Calculated properties

marcasite-type ruthenium diantimonide
functional: r2SCAN
C11: 251 GPa
C12: 85.4 GPa
C13: 79.0 GPa
C22: 296 GPa
C23: 34.3 GPa
C33: 207 GPa

La5YS6 [C2/m]
functional: r2SCAN
C44: 67.8 GPa
C55: 66.9 GPa
C66: 45.9 GPa
C15: -30.6 GPa
C25: 30.9 GPa
C35: 0.2 GPa

Bi1 F7 Ga2 O1 [Imm2]
functional: r2SCAN
C44: 1.4 GPa
C55: 5.9 GPa
C66: 38.3 GPa

YMg5Ni2 [Immm]
functional: r2SCAN
C11: 72.4 GPa
C12: 44.3 GPa
C13: 57.1 GPa
C22: 107 GPa
C23: 30.9 GPa
C33: 93.8 GPa

TiTa3Mo4 [P4/mmm]
functional: r2SCAN
C11: 294 GPa
C12: 209 GPa
C13: 166 GPa
C33: 334 GPa
C44: 38.1 GPa
C66: 81.7 GPa

La2HfO5 [Cmcm]
functional: r2SCAN
C44: 41.0 GPa
C55: 41.6 GPa
C66: 1.5 GPa

α-copper pyrophosphate
functional: r2SCAN
C44: 82.9 GPa
C55: 68.9 GPa
C66: 28.8 GPa
C15: 20.8 GPa
C25: 36.8 GPa
C35: 72.7 GPa

B6 Cr1 H16 [P-1]
functional: r2SCAN+rVV10
C44: 2.0 GPa
C55: 9.4 GPa
C66: 4.9 GPa
C14: 0.7 GPa
C15: -1.0 GPa
C16: 1.8 GPa

O5 P1 W1 [C2/c]
functional: r2SCAN+U
C11: 321 GPa
C12: 45.4 GPa
C13: 123 GPa
C22: 55.1 GPa
C23: 15.5 GPa
C33: 263 GPa

La1 Rh1 Zn2 [Cmcm]
functional: r2SCAN
C11: 123 GPa
C12: 52.1 GPa
C13: 97.7 GPa
C22: 112 GPa
C23: 48.7 GPa
C33: 89.5 GPa

Br2 Ge3 La3 [C2/m]
functional: r2SCAN+rVV10
C44: 49.6 GPa
C55: 33.1 GPa
C66: 31.5 GPa
C15: 7.0 GPa
C25: 2.2 GPa
C35: -5.7 GPa

Co2 Ni1 Pt6 [Fmmm]
functional: r2SCAN
C44: 111 GPa
C55: 155 GPa
C66: 112 GPa